Relaxed structures from a DFT study of interstitial B at the Si core of the basal 30° Shockley partial in SiC (P63mc)

They can include metastable forms and reference structures, such as a clean host or a free molecule. Learned potentials proposed many of the starting structures, and made any amorphous part.

The defect in the dipole's cell (BC448Si448, charge +1), relaxed in r2SCAN:
897
Lattice="19.1785 -20.1684 -0.681 18.2296 20.1684 0.7312 0 0 12.3107" pbc="T T T"
Si 11.867 0.265 0.043
C 24.303 -2.784 0.094
Si 20.798 -2.193 0.118
C 15.391 -0.329 0.08
C 17.273 -17.956 0.196
Si 20.838 -17.331 0.2
C 20.894 -5.349 0.238
Si 19.098 -4.727 0.224
C 19.041 -2.832 0.15
Si 15.486 -2.218 0.188
C 15.554 -15.435 0.286
C 20.889 -15.44 0.252
Si 19.115 -14.808 0.262
C 19.142 -12.912 0.291
C 24.503 -12.925 0.318
Si 15.586 -12.288 0.323
Si 20.926 -12.289 0.293
C 15.593 -10.404 0.323
C 20.933 -10.396 0.304
Si 17.369 -9.772 0.301
Si 22.714 -9.762 0.327
C 17.362 -7.879 0.282
C 22.706 -7.857 0.321
Si 15.581 -7.261 0.296
Si 20.916 -7.243 0.283
C 15.561 -5.375 0.267
Si 13.78 -4.756 0.308
Si 24.464 -4.682 0.27
C 13.739 -2.863 0.272
Si 10.25 -2.318 0.335
C 13.806 -12.904 0.361
C 10.258 -10.391 0.423
C 26.29 -10.403 0.392
Si 12.038 -9.774 0.372
C 12.034 -7.893 0.353
Si 10.254 -7.285 0.414
Si 26.289 -7.208 0.411
C 10.25 -5.413 0.419
C 26.296 -5.256 0.405
Si 28.073 -9.774 0.459
C 28.071 -7.856 0.493
Si 8.481 -4.784 0.494
C 8.488 -2.906 0.535
C 31.686 -5.355 0.615
Si 29.911 -4.715 0.567
Si 8.668 0.248 0.592
C 3.224 -2.844 0.67
C 29.947 -2.809 0.651
Si 5.002 -2.22 0.652
Si 31.78 -2.194 0.708
C 5.076 -0.326 0.751
C 31.888 -0.3 0.847
Si 3.329 0.314 0.781
Si 35.429 0.323 0.845
Si 30.154 0.344 0.914
C 3.427 2.204 0.877
Si 7.051 2.788 0.94
C 8.848 2.115 0.99
C 30.202 2.238 1.025
Si 33.744 2.847 0.964
C 7.091 4.686 0.999
Si 5.304 5.338 0.968
Si 7.113 7.858 1.046
Si 28.482 2.972 1.132
Si 10.698 5.295 1.124
Si 32.019 5.375 1.067
C 10.692 7.211 1.128
C 28.49 4.824 1.155
Si 26.71 5.423 1.228
C 26.709 7.298 1.223
Si 12.475 7.848 1.208
Si 28.489 7.906 1.166
C 12.47 9.749 1.22
Si 24.928 10.401 1.223
C 24.931 12.281 1.22
C 24.993 2.264 1.299
C 12.497 4.683 1.258
C 23.181 4.758 1.309
Si 16.075 5.35 1.324
Si 21.401 5.378 1.333
C 16.053 7.246 1.283
C 21.384 7.268 1.303
Si 17.829 7.877 1.302
Si 23.154 7.9 1.278
C 17.821 9.766 1.293
C 23.151 9.778 1.262
Si 14.255 10.386 1.266
Si 19.6 10.401 1.291
C 14.262 12.288 1.289
C 19.608 12.293 1.301
Si 12.484 12.915 1.261
Si 17.834 12.915 1.312
Si 23.162 12.91 1.268
C 17.86 14.805 1.346
C 23.178 14.792 1.301
Si 16.092 15.437 1.349
Si 21.415 15.432 1.34
B 26.877 -2.294 1.356
Si 25.051 0.375 1.393
C 14.339 2.19 1.417
C 19.703 2.219 1.414
Si 12.522 2.785 1.351
Si 17.913 2.84 1.417
Si 23.215 2.875 1.354
C 17.864 4.728 1.352
C 16.142 17.333 1.412
Si 17.933 17.965 1.425
C 23.333 -0.288 1.5
Si 19.797 0.325 1.52
C 18.008 19.86 1.502
C 18.053 -0.32 1.564
Si 14.448 0.299 1.594
C 19.934 -17.958 1.725
Si 18.171 -17.327 1.743
C 16.389 -2.846 1.726
C 21.723 -2.817 1.685
Si 18.141 -2.208 1.678
Si 23.483 -2.166 1.663
C 12.66 -0.351 1.69
C 18.217 -15.439 1.795
Si 16.449 -14.804 1.824
Si 21.794 -14.814 1.8
C 21.82 -12.915 1.83
Si 18.253 -12.289 1.835
C 18.261 -10.401 1.839
Si 20.038 -9.767 1.839
C 14.695 -7.881 1.844
C 20.03 -7.87 1.823
Si 18.246 -7.253 1.814
C 18.223 -5.364 1.775
C 23.584 -5.323 1.816
Si 16.437 -4.739 1.788
Si 21.776 -4.714 1.771
Si 12.825 -2.234 1.803
C 16.472 -12.913 1.853
Si 12.925 -12.275 1.91
Si 23.607 -12.295 1.854
C 12.928 -10.398 1.903
C 23.611 -10.395 1.873
Si 14.703 -9.771 1.864
Si 25.394 -9.765 1.921
C 25.39 -7.847 1.934
Si 12.913 -7.266 1.88
Si 23.597 -7.23 1.863
C 12.894 -5.38 1.863
Si 11.113 -4.758 1.941
C 11.066 -2.832 1.948
Si 9.366 -9.773 1.97
C 9.364 -7.899 1.958
Si 7.592 -7.275 2.019
C 7.6 -5.4 2.043
Si 27.259 -4.81 2.004
Si 28.997 -7.271 2.053
C 29.035 -5.382 2.083
Si 5.842 -4.749 2.106
Si 7.667 -2.258 2.117
Si 32.6 -4.728 2.179
C 5.878 -2.855 2.165
Si 2.354 -2.208 2.221
C 7.827 -0.366 2.195
C 27.562 -2.972 2.319
C 32.651 -2.828 2.253
Si 29.268 -2.173 2.286
Si 34.452 -2.201 2.28
C 2.424 -0.312 2.298
Si 0.673 0.32 2.322
Si 6.027 0.288 2.279
Si 27.643 0.52 2.331
C 34.53 -0.306 2.375
Si 32.776 0.331 2.413
C 6.127 2.176 2.447
Si 4.346 2.82 2.433
C 29.296 -0.302 2.474
C 32.849 2.219 2.499
C 4.396 4.714 2.491
Si 9.78 2.727 2.619
Si 31.098 2.862 2.566
C 9.791 4.646 2.627
C 31.126 4.748 2.611
Si 8.002 5.308 2.562
C 8.009 7.221 2.589
C 27.621 2.344 2.688
Si 29.372 5.418 2.686
C 29.377 7.294 2.697
Si 9.795 7.845 2.658
C 9.792 9.752 2.687
Si 25.854 2.919 2.806
C 25.83 4.789 2.785
Si 13.395 5.328 2.799
Si 24.055 5.399 2.832
C 13.377 7.229 2.763
C 18.722 7.256 2.847
C 24.045 7.282 2.813
Si 15.156 7.864 2.811
Si 20.494 7.887 2.841
Si 25.819 7.906 2.769
C 15.148 9.757 2.81
C 20.488 9.772 2.828
C 25.817 9.778 2.753
Si 11.582 10.376 2.754
Si 16.93 10.393 2.831
Si 22.264 10.404 2.806
C 11.593 12.277 2.786
C 16.939 12.29 2.847
C 22.271 12.291 2.81
Si 15.163 12.911 2.839
Si 20.5 12.916 2.84
C 11.606 2.136 2.893
C 22.352 2.233 2.912
Si 15.236 2.825 2.944
Si 20.57 2.852 2.939
C 15.19 4.714 2.864
C 20.526 4.738 2.883
Si 18.743 5.363 2.883
C 15.191 14.805 2.874
C 20.522 14.802 2.873
Si 18.757 15.436 2.894
C 26.061 -0.281 2.958
Si 22.435 0.342 3.025
C 17.034 2.207 2.966
C 18.802 17.33 2.954
C 15.399 -0.334 3.124
C 20.694 -0.309 3.076
Si 17.142 0.313 3.078
C 19.045 -2.833 3.23
C 24.47 -2.801 3.246
Si 20.804 -2.195 3.201
C 17.274 -17.956 3.274
Si 20.839 -17.332 3.275
C 20.889 -15.441 3.329
Si 19.116 -14.808 3.339
C 15.562 -5.376 3.341
C 20.895 -5.352 3.316
Si 19.1 -4.728 3.303
C 13.74 -2.867 3.328
Si 15.486 -2.222 3.252
Si 11.789 0.255 3.291
C 15.555 -15.434 3.363
C 13.807 -12.904 3.438
C 19.142 -12.913 3.369
C 24.5 -12.924 3.395
Si 15.586 -12.288 3.399
Si 20.926 -12.29 3.37
C 15.593 -10.404 3.397
C 20.933 -10.397 3.381
Si 12.038 -9.774 3.448
Si 17.369 -9.772 3.378
Si 22.714 -9.765 3.404
C 12.034 -7.893 3.43
C 17.362 -7.879 3.358
C 22.707 -7.86 3.397
Si 15.582 -7.261 3.372
Si 20.916 -7.245 3.361
Si 13.781 -4.758 3.38
Si 24.484 -4.709 3.359
C 10.258 -10.39 3.5
C 26.289 -10.406 3.471
Si 28.076 -9.783 3.541
Si 10.254 -7.286 3.482
Si 26.285 -7.251 3.499
C 10.249 -5.416 3.489
C 26.284 -5.347 3.487
Si 26.228 -2.121 3.455
C 28.075 -7.872 3.572
Si 8.478 -4.79 3.583
C 8.475 -2.917 3.645
Si 10.228 -2.316 3.595
C 31.703 -5.366 3.699
Si 29.94 -4.726 3.669
C 3.225 -2.843 3.742
Si 5.003 -2.22 3.722
C 30.055 -2.825 3.805
Si 31.825 -2.189 3.833
C 5.085 -0.326 3.794
Si 3.333 0.313 3.838
Si 8.593 0.263 3.841
Si 35.433 0.323 3.925
C 31.882 -0.293 3.952
Si 30.126 0.358 4.024
C 3.43 2.203 3.952
Si 7.037 2.803 4.025
Si 33.745 2.847 4.043
Si 5.301 5.342 4.046
C 8.813 2.139 4.086
C 30.211 2.24 4.11
C 7.083 4.696 4.078
Si 32.021 5.375 4.144
Si 7.112 7.856 4.123
C 10.217 -0.507 4.157
Si 28.477 2.921 4.216
C 28.486 4.796 4.233
Si 10.7 5.295 4.198
C 10.692 7.21 4.205
Si 28.488 7.908 4.243
C 12.503 4.688 4.329
Si 26.714 5.417 4.306
C 26.711 7.295 4.3
Si 12.476 7.846 4.288
C 12.472 9.746 4.303
C 23.152 9.778 4.339
Si 14.257 10.383 4.345
Si 24.928 10.402 4.299
C 24.932 12.283 4.297
Si 12.491 12.907 4.341
Si 23.162 12.911 4.344
C 24.999 2.257 4.366
Si 12.535 2.796 4.422
Si 23.22 2.869 4.427
C 17.863 4.726 4.43
C 23.183 4.754 4.386
Si 16.074 5.348 4.402
Si 21.403 5.376 4.409
C 16.053 7.245 4.362
C 21.385 7.266 4.381
Si 17.828 7.876 4.38
Si 23.155 7.899 4.354
C 17.821 9.765 4.371
Si 19.6 10.4 4.369
C 14.267 12.283 4.37
C 19.609 12.292 4.379
Si 17.835 12.914 4.391
C 17.862 14.804 4.425
C 23.178 14.793 4.374
Si 16.095 15.436 4.429
Si 21.416 15.432 4.415
Si 25.104 0.371 4.477
C 14.355 2.192 4.488
C 19.699 2.218 4.492
Si 17.909 2.838 4.495
C 16.146 17.333 4.493
Si 17.935 17.964 4.504
C 18.034 -0.319 4.643
C 23.359 -0.292 4.561
Si 19.786 0.324 4.597
C 18.01 19.86 4.582
Si 23.498 -2.177 4.749
C 12.844 -0.367 4.745
Si 14.532 0.298 4.655
C 19.937 -17.959 4.802
Si 18.172 -17.328 4.822
Si 21.781 -4.72 4.847
C 16.378 -2.842 4.804
C 21.733 -2.821 4.755
Si 18.134 -2.207 4.754
C 18.217 -15.439 4.874
Si 16.449 -14.804 4.903
Si 21.79 -14.811 4.879
C 16.471 -12.912 4.931
C 21.817 -12.914 4.908
Si 18.253 -12.29 4.912
Si 23.605 -12.297 4.933
C 18.26 -10.401 4.916
Si 14.708 -9.777 4.942
Si 20.038 -9.769 4.916
C 14.706 -7.894 4.921
C 20.029 -7.871 4.901
Si 18.244 -7.253 4.891
Si 23.597 -7.238 4.944
C 12.927 -5.419 4.94
C 18.22 -5.364 4.852
C 23.585 -5.338 4.895
Si 16.432 -4.737 4.865
Si 12.87 -2.261 4.876
Si 12.926 -12.274 4.986
C 12.929 -10.397 4.98
C 23.609 -10.399 4.951
Si 9.367 -9.769 5.048
Si 25.393 -9.773 5.004
C 9.367 -7.89 5.037
C 25.385 -7.864 5.02
Si 12.93 -7.286 4.957
Si 11.153 -4.837 5.015
Si 27.201 -4.681 5.026
C 11.166 -3.009 5.017
C 27.218 -2.742 4.988
Si 7.59 -7.277 5.098
Si 28.974 -7.239 5.13
C 7.592 -5.405 5.124
C 28.987 -5.329 5.156
Si 5.832 -4.755 5.184
C 5.846 -2.869 5.245
Si 7.603 -2.25 5.199
Si 32.609 -4.73 5.262
C 32.684 -2.834 5.35
Si 2.362 -2.208 5.299
Si 29.062 -2.15 5.28
C 7.616 -0.357 5.296
Si 34.466 -2.201 5.369
C 2.443 -0.312 5.375
Si 0.682 0.319 5.4
Si 5.931 0.304 5.371
C 29.176 -0.264 5.528
C 34.54 -0.305 5.454
Si 32.791 0.335 5.488
C 6.102 2.189 5.527
Si 4.335 2.832 5.513
C 32.854 2.222 5.579
Si 31.103 2.866 5.643
C 4.389 4.721 5.569
Si 8.003 5.309 5.64
Si 9.799 2.74 5.687
C 9.797 4.653 5.704
C 31.129 4.751 5.689
C 8.009 7.221 5.668
Si 9.796 7.843 5.737
C 27.593 2.371 5.766
Si 29.373 5.42 5.754
C 13.376 7.227 5.843
C 29.378 7.295 5.77
Si 25.819 7.908 5.844
C 9.792 9.749 5.768
C 25.818 9.781 5.83
Si 11.575 10.384 5.832
C 10.244 -0.515 5.897
Si 25.838 2.933 5.878
C 15.188 4.713 5.945
C 25.822 4.799 5.861
Si 13.392 5.324 5.88
Si 24.051 5.405 5.909
C 18.722 7.256 5.925
C 24.043 7.287 5.89
Si 15.155 7.863 5.89
Si 20.494 7.887 5.918
C 15.148 9.756 5.89
C 20.489 9.772 5.905
Si 16.931 10.392 5.909
Si 22.265 10.405 5.883
C 11.578 12.294 5.863
C 16.94 12.288 5.925
C 22.273 12.293 5.887
Si 15.165 12.91 5.918
Si 20.501 12.916 5.918
C 25.95 -0.286 6.02
C 11.637 2.154 5.953
C 17.03 2.208 6.046
C 22.355 2.232 5.985
Si 15.231 2.824 6.024
Si 20.571 2.852 6.013
C 20.527 4.738 5.96
Si 18.743 5.363 5.96
C 15.196 14.802 5.955
C 20.525 14.803 5.951
Si 18.759 15.437 5.973
C 18.806 17.332 6.033
C 20.697 -0.309 6.145
Si 22.443 0.34 6.087
Si 27.595 0.555 6.131
C 15.388 -0.33 6.234
Si 11.867 0.265 6.198
Si 17.135 0.313 6.173
C 19.045 -2.833 6.302
C 24.43 -2.8 6.33
Si 15.483 -2.218 6.34
Si 20.806 -2.197 6.271
C 17.274 -17.955 6.353
Si 20.838 -17.331 6.355
C 15.554 -15.434 6.442
C 20.889 -15.441 6.408
Si 19.115 -14.808 6.418
C 19.141 -12.913 6.447
Si 20.926 -12.29 6.449
C 17.361 -7.88 6.436
Si 20.915 -7.246 6.438
C 15.56 -5.376 6.421
C 20.894 -5.353 6.391
Si 19.099 -4.729 6.378
Si 24.472 -4.7 6.437
C 13.737 -2.863 6.426
Si 26.204 -2.132 6.392
C 13.806 -12.904 6.516
C 24.502 -12.926 6.473
Si 15.586 -12.288 6.479
C 15.593 -10.404 6.478
C 20.932 -10.398 6.459
Si 12.038 -9.774 6.527
Si 17.369 -9.772 6.456
Si 22.713 -9.765 6.483
C 12.034 -7.892 6.508
C 22.704 -7.862 6.477
Si 15.581 -7.261 6.45
C 26.28 -5.308 6.54
Si 13.779 -4.756 6.462
Si 10.249 -2.318 6.49
C 10.259 -10.39 6.577
C 26.29 -10.407 6.55
Si 28.074 -9.775 6.617
C 28.07 -7.859 6.648
Si 10.254 -7.285 6.569
Si 26.286 -7.223 6.566
C 10.25 -5.413 6.574
Si 8.48 -4.784 6.649
Si 29.909 -4.703 6.728
C 8.487 -2.906 6.69
Si 8.668 0.248 6.747
C 31.684 -5.353 6.771
C 3.225 -2.844 6.826
C 29.959 -2.805 6.805
Si 5.002 -2.22 6.808
Si 31.777 -2.191 6.876
C 5.076 -0.326 6.906
Si 3.329 0.314 6.937
C 31.888 -0.296 7.007
Si 35.432 0.324 7.004
C 3.428 2.204 7.033
Si 30.151 0.347 7.078
C 8.848 2.115 7.145
Si 7.051 2.787 7.096
Si 33.745 2.848 7.122
Si 5.304 5.337 7.123
C 30.203 2.243 7.182
C 7.091 4.686 7.155
Si 32.02 5.376 7.223
Si 7.113 7.856 7.202
Si 28.481 2.976 7.288
C 28.491 4.829 7.308
Si 10.698 5.295 7.28
C 10.692 7.21 7.285
Si 28.49 7.907 7.32
C 24.992 2.263 7.443
C 12.497 4.683 7.414
Si 26.712 5.43 7.379
C 16.053 7.246 7.439
C 26.71 7.303 7.376
Si 12.475 7.85 7.366
Si 23.154 7.902 7.431
C 12.468 9.752 7.38
C 17.821 9.766 7.449
C 23.151 9.779 7.416
Si 14.254 10.387 7.423
Si 19.6 10.401 7.446
Si 24.928 10.402 7.378
C 14.26 12.289 7.446
C 24.932 12.282 7.375
Si 12.481 12.918 7.417
Si 23.162 12.91 7.424
Si 12.522 2.785 7.507
Si 23.214 2.875 7.504
C 17.863 4.728 7.506
C 23.179 4.759 7.463
Si 16.075 5.35 7.479
Si 21.4 5.379 7.487
C 21.384 7.268 7.459
Si 17.828 7.877 7.458
C 19.609 12.293 7.456
Si 17.835 12.914 7.469
C 17.863 14.804 7.504
C 23.178 14.792 7.457
Si 16.096 15.437 7.509
Si 21.416 15.432 7.496
Si 25.056 0.368 7.551
C 14.338 2.19 7.572
C 19.698 2.22 7.566
Si 17.91 2.84 7.571
C 16.152 17.333 7.578
Si 17.938 17.965 7.586
C 18.046 -0.32 7.714
C 23.327 -0.289 7.651
Si 14.447 0.299 7.749
Si 19.788 0.326 7.667
C 18.011 19.86 7.659
C 21.715 -2.82 7.834
Si 18.134 -2.209 7.826
Si 23.478 -2.173 7.817
C 12.66 -0.351 7.845
C 19.934 -17.958 7.881
Si 18.171 -17.327 7.9
C 18.222 -5.366 7.928
Si 16.436 -4.739 7.941
Si 21.774 -4.718 7.924
C 16.384 -2.847 7.877
C 18.217 -15.438 7.952
Si 16.449 -14.804 7.98
Si 21.794 -14.815 7.956
C 16.472 -12.912 8.009
C 21.82 -12.915 7.986
Si 18.253 -12.29 7.99
Si 23.607 -12.295 8.009
C 18.26 -10.401 7.994
C 23.61 -10.396 8.029
Si 14.703 -9.771 8.02
Si 20.038 -9.769 7.994
C 14.695 -7.881 7.999
C 20.029 -7.872 7.978
Si 12.913 -7.266 8.035
Si 18.245 -7.254 7.968
Si 23.595 -7.233 8.021
C 12.894 -5.38 8.018
C 23.577 -5.334 7.974
C 27.211 -2.721 7.969
Si 12.825 -2.234 7.958
Si 12.925 -12.274 8.065
C 12.929 -10.398 8.058
Si 9.366 -9.773 8.125
Si 25.394 -9.763 8.079
C 9.364 -7.898 8.114
C 25.387 -7.849 8.091
Si 11.113 -4.758 8.096
Si 27.193 -4.658 8.08
C 11.066 -2.832 8.104
Si 7.592 -7.275 8.175
Si 28.97 -7.227 8.205
C 7.6 -5.4 8.199
C 28.978 -5.316 8.229
Si 5.842 -4.749 8.261
Si 32.592 -4.724 8.335
C 5.879 -2.855 8.321
Si 7.667 -2.258 8.272
Si 29.058 -2.155 8.33
C 32.642 -2.826 8.411
Si 2.356 -2.207 8.378
Si 34.445 -2.2 8.44
C 7.828 -0.366 8.351
Si 6.028 0.288 8.434
C 2.425 -0.312 8.454
C 34.527 -0.305 8.532
Si 0.674 0.321 8.479
Si 27.627 0.561 8.488
C 29.265 -0.288 8.619
Si 32.771 0.332 8.569
C 6.127 2.176 8.603
Si 4.346 2.821 8.589
C 4.396 4.714 8.646
C 32.847 2.22 8.656
Si 31.096 2.864 8.722
Si 8.002 5.308 8.719
C 8.009 7.222 8.746
C 27.612 2.376 8.849
Si 9.781 2.727 8.775
C 9.791 4.646 8.783
C 31.125 4.75 8.767
Si 29.371 5.421 8.842
Si 9.794 7.847 8.814
C 9.79 9.755 8.845
Si 25.846 2.946 8.946
C 25.827 4.809 8.933
C 13.376 7.231 8.919
C 29.377 7.296 8.852
Si 25.818 7.908 8.923
C 25.817 9.78 8.908
Si 11.573 10.39 8.909
C 11.573 12.301 8.94
C 11.606 2.136 9.049
C 15.19 4.714 9.019
C 20.522 4.742 9.038
Si 13.394 5.329 8.955
Si 18.74 5.365 9.038
Si 24.05 5.409 8.985
C 18.72 7.258 9.002
C 24.043 7.289 8.967
Si 15.156 7.865 8.967
Si 20.492 7.889 8.996
C 15.147 9.759 8.967
C 20.488 9.773 8.983
Si 16.929 10.394 8.986
Si 22.265 10.405 8.961
C 16.937 12.291 9.002
C 22.272 12.292 8.965
Si 15.159 12.914 8.995
Si 20.501 12.916 8.996
C 15.186 14.808 9.031
C 20.523 14.802 9.029
C 26.027 -0.229 9.097
C 17.034 2.208 9.121
C 22.342 2.241 9.06
Si 15.235 2.825 9.099
Si 20.563 2.856 9.09
Si 18.758 15.436 9.051
C 18.806 17.33 9.112
C 20.674 -0.307 9.221
Si 17.141 0.312 9.232
Si 22.409 0.35 9.161
Si 20.776 -2.195 9.338
C 15.398 -0.334 9.279
C 17.273 -17.956 9.43
Si 20.84 -17.332 9.431
C 19.026 -2.834 9.377
C 24.427 -2.778 9.39
Si 15.485 -2.222 9.406
Si 26.213 -2.098 9.372
Si 11.79 0.255 9.447
C 15.554 -15.434 9.519
C 20.89 -15.441 9.485
Si 19.116 -14.808 9.495
C 19.142 -12.912 9.525
Si 20.926 -12.289 9.526
C 20.932 -10.397 9.537
Si 17.369 -9.772 9.533
C 17.362 -7.879 9.513
Si 15.582 -7.261 9.528
Si 20.914 -7.246 9.515
C 15.562 -5.376 9.496
C 20.89 -5.355 9.469
Si 13.781 -4.758 9.535
Si 19.095 -4.729 9.455
Si 24.471 -4.688 9.507
C 13.739 -2.867 9.483
C 13.807 -12.904 9.594
C 24.501 -12.922 9.551
Si 15.586 -12.288 9.555
C 15.593 -10.404 9.553
C 26.289 -10.4 9.627
Si 12.038 -9.774 9.604
Si 22.713 -9.764 9.56
C 12.035 -7.893 9.585
C 22.704 -7.861 9.554
Si 10.254 -7.286 9.638
Si 26.285 -7.21 9.638
C 10.249 -5.416 9.644
C 26.277 -5.293 9.61
C 10.258 -10.389 9.656
Si 28.073 -9.769 9.693
C 28.068 -7.851 9.724
Si 8.478 -4.79 9.738
C 31.675 -5.349 9.848
Si 29.899 -4.698 9.804
C 8.475 -2.917 9.801
Si 10.228 -2.316 9.751
C 3.226 -2.843 9.898
C 29.934 -2.8 9.886
Si 5.004 -2.22 9.877
C 5.086 -0.326 9.95
Si 31.756 -2.186 9.953
Si 3.333 0.313 9.994
Si 8.594 0.263 9.996
C 31.861 -0.292 10.099
Si 35.431 0.323 10.08
C 3.43 2.203 10.107
Si 30.104 0.355 10.164
C 8.813 2.139 10.242
Si 7.037 2.803 10.181
Si 33.744 2.848 10.198
C 7.083 4.696 10.234
Si 5.301 5.344 10.202
C 10.217 -0.506 10.313
C 30.203 2.24 10.264
Si 32.02 5.375 10.3
Si 7.112 7.86 10.28
Si 28.473 2.932 10.374
C 28.484 4.804 10.391
Si 10.7 5.296 10.354
C 10.692 7.212 10.36
Si 12.475 7.851 10.443
Si 28.488 7.909 10.399
Si 25.043 0.459 10.55
C 24.975 2.319 10.497
C 12.503 4.688 10.485
C 23.172 4.772 10.539
Si 26.712 5.423 10.46
C 16.053 7.246 10.517
C 21.381 7.273 10.536
C 26.71 7.298 10.456
Si 17.828 7.878 10.535
Si 23.153 7.902 10.51
C 12.467 9.754 10.456
C 17.821 9.766 10.526
C 23.151 9.78 10.494
Si 14.252 10.389 10.5
Si 19.6 10.401 10.524
Si 24.929 10.403 10.455
C 14.257 12.291 10.523
C 19.608 12.293 10.534
C 24.932 12.283 10.452
Si 12.477 12.922 10.494
Si 17.834 12.915 10.546
Si 23.163 12.911 10.499
C 23.179 14.793 10.53
C 14.355 2.192 10.644
C 19.698 2.22 10.647
Si 12.535 2.796 10.578
Si 23.202 2.896 10.574
C 17.862 4.727 10.585
Si 16.073 5.349 10.558
Si 21.396 5.385 10.564
C 17.86 14.805 10.58
Si 16.091 15.438 10.584
Si 21.416 15.432 10.571
C 16.142 17.333 10.648
C 23.321 -0.27 10.691
Si 17.909 2.838 10.651
Si 17.933 17.965 10.66
C 18.009 19.86 10.737
Si 23.409 -2.159 10.841
C 18.032 -0.318 10.799
Si 14.533 0.298 10.811
Si 19.782 0.326 10.751
C 21.677 -2.819 10.889
Si 18.131 -2.207 10.909
C 12.845 -0.367 10.902
C 19.937 -17.959 10.958
Si 18.172 -17.328 10.977
C 18.218 -15.439 11.029
Si 21.791 -14.81 11.034
Si 18.244 -7.252 11.047
C 18.219 -5.363 11.008
C 23.58 -5.332 11.046
Si 16.432 -4.737 11.021
Si 21.77 -4.716 10.997
C 16.376 -2.842 10.96
C 27.171 -2.705 10.985
Si 12.871 -2.261 11.033
Si 16.449 -14.804 11.058
C 16.471 -12.912 11.087
C 21.819 -12.911 11.064
Si 12.925 -12.274 11.142
Si 18.253 -12.289 11.068
Si 23.608 -12.293 11.088
C 12.929 -10.397 11.136
C 18.26 -10.401 11.072
C 23.612 -10.392 11.107
Si 14.708 -9.777 11.097
Si 20.038 -9.768 11.072
C 14.706 -7.894 11.077
C 20.029 -7.87 11.057
Si 12.93 -7.286 11.113
Si 23.595 -7.229 11.095
C 12.928 -5.419 11.096
Si 9.367 -9.769 11.204
Si 25.396 -9.758 11.157
C 9.367 -7.89 11.192
C 25.391 -7.836 11.17
Si 11.154 -4.837 11.17
Si 27.179 -4.638 11.153
C 11.167 -3.008 11.173
Si 7.591 -7.277 11.254
Si 28.966 -7.223 11.282
C 7.593 -5.405 11.279
C 28.969 -5.306 11.308
Si 5.832 -4.755 11.339
Si 32.594 -4.727 11.408
C 5.846 -2.869 11.4
Si 7.604 -2.251 11.354
Si 29.015 -2.137 11.407
C 32.646 -2.83 11.478
Si 2.362 -2.208 11.454
Si 34.447 -2.2 11.512
C 7.616 -0.357 11.451
C 2.442 -0.312 11.53
Si 5.931 0.304 11.526
C 34.533 -0.306 11.605
Si 0.681 0.319 11.555
Si 32.782 0.333 11.634
C 29.159 -0.262 11.678
C 6.103 2.19 11.683
C 32.85 2.22 11.732
Si 4.336 2.833 11.669
C 4.39 4.722 11.724
Si 9.799 2.74 11.842
Si 31.099 2.864 11.794
C 31.126 4.75 11.844
Si 8.004 5.31 11.795
C 8.01 7.223 11.823
C 27.589 2.372 11.926
C 9.797 4.653 11.859
Si 29.372 5.421 11.911
C 29.378 7.296 11.927
Si 9.795 7.847 11.891
C 9.789 9.756 11.921
Si 25.83 2.937 12.03
C 25.82 4.802 12.018
Si 13.393 5.325 12.035
C 13.376 7.227 11.996
C 24.042 7.289 12.046
Si 15.155 7.864 12.045
Si 25.818 7.908 12.001
C 15.147 9.758 12.043
C 25.818 9.781 11.986
Si 11.572 10.391 11.987
Si 22.265 10.405 12.039
C 11.571 12.303 12.018
C 22.272 12.293 12.043
Si 25.921 -1.943 12.126
C 10.244 -0.515 12.053
C 25.861 -0.132 12.069
C 11.637 2.154 12.108
C 22.356 2.241 12.141
C 15.188 4.713 12.1
C 20.525 4.741 12.116
Si 18.742 5.364 12.116
Si 24.048 5.408 12.064
C 18.721 7.257 12.08
Si 20.493 7.889 12.075
C 20.488 9.773 12.061
Si 16.93 10.394 12.063
C 16.938 12.291 12.079
Si 15.161 12.913 12.071
Si 20.501 12.917 12.073
C 15.187 14.806 12.106
C 20.524 14.803 12.106
Si 18.758 15.437 12.127
Si 22.437 0.35 12.237
C 17.032 2.208 12.203
Si 15.232 2.823 12.18
Si 20.57 2.855 12.17
C 18.806 17.332 12.187
C 20.696 -0.306 12.303
Si 17.138 0.313 12.332
Si 27.571 0.551 12.261
